Computed values

- USnCl6 in P-31c: HSE06 hybrid DFT calculated bandgap 2.61 eV
- CsZnInAs2 in C2/m: r2SCAN+rVV10 electric field gradient Vzz at Cs 7.39 ×10²¹ V/m², ηQ(Cs) 0.63, Cs quadrupolar coupling magnitude 0.613 MHz, highest zero-field quadrupole resonance frequency of the Cs nuclei 0.126 MHz, electric field gradient Vzz at Zn 4.39 ×10²¹ V/m², ηQ(Zn) 0.45
- Na3Ca2NpS6 in C2/m: r2SCAN meta-GGA average atomic basin volume of sodium from Bader analysis 9.5 Å^3, average atomic basin volume of calcium from Bader analysis 13.2 Å^3, average atomic basin volume of neptunium from Bader analysis 18.1 Å^3, average atomic basin volume of sulfur from Bader analysis 33.6 Å^3
- Sc2MgHg in Fm-3m: r2SCAN meta-GGA imaginary part of the interband dielectric function at 0.5 eV 91, imaginary part of the interband dielectric function at 0.75 eV 30, imaginary part of the interband dielectric function at 1 eV 23, imaginary part of the interband dielectric function at 1.25 eV 24, imaginary part of the interband dielectric function at 1.5 eV 18, imaginary part of the interband dielectric function at 2 eV 14
- ZnMn2O4 in Cm: r2SCAN+U shear modulus 58.9 GPa, Young's modulus of elasticity 159 GPa, lateral contraction ratio ν 0.35, mass density 5.26 g/cm3, bulk modulus of elasticity 171 GPa, universal anisotropy factor AU 0.77 [experiment: ZnMn2O4 (I41/amd): bulk modulus = 197 GPa; ZnMn2O4 (hetaerolite, I41/amd): density = 5.252 g/cm³ (X-ray density)]
- Ba2Sc2Bi2As in I4/mmm: r2SCAN+rVV10 bulk resistivity times mean free path along the axis where the product is largest 62.9 ×10⁻¹⁶ Ω m²
- Sr2CdUO6 in P2_1/c: r2SCAN shifted to the HSE06 gap principal index of refraction at λ = 589 nm with vibration direction 14° from c 2.01, RI at 589 nm (along b) 2.02, refractive index at 589 nm for light polarized at 21° to a 2.03
- BaAcNpO6 in P-31c: r2SCAN meta-GGA V/N 18.6 Å^3/atom
- Nb3C2S in P6_3/mmc: r2SCAN meta-GGA N(EF) 0.36 per eV per atom
- Mg2CrTa2O8 in P-1: r2SCAN+U elastic stiffness C44 47.1 GPa, elastic stiffness C55 63.4 GPa, elastic stiffness C66 80.0 GPa, elastic stiffness C14 -6.9 GPa, elastic stiffness C15 36.6 GPa, elastic stiffness C16 14.6 GPa
- TlIn2NpCl6 in C2/m: r2SCAN+U site-resolved magnetic moment (Np) 3.69 μB
- Ta2Pt2GaAl in Pm: r2SCAN meta-GGA V/N 18.2 Å^3/atom
- RbBrF2 in R-3m: r2SCAN meta-GGA ab-plane hole mass 5.3 m_0, hole eff. mass (c direction) 6.9 m_0
- RhIrZn6 in Pmm2: r2SCAN meta-GGA incompressibility 150 GPa
- CaPd3Bi2 in C2/m: r2SCAN meta-GGA unscreened plasma frequency 3.71 eV, rms electron group velocity at EF 5.26 ×10⁵ m/s, electrical resistivity times electron MFP 20.2 ×10⁻¹⁶ Ω m², plasma frequency along the direction where it is lowest 2.63 eV, maximum plasma frequency 4.54 eV, ρλ along the most favorable axis 13.5 ×10⁻¹⁶ Ω m²
- V3Fe in P4/mmm: r2SCAN meta-GGA magnetic moment 0.04 μB/atom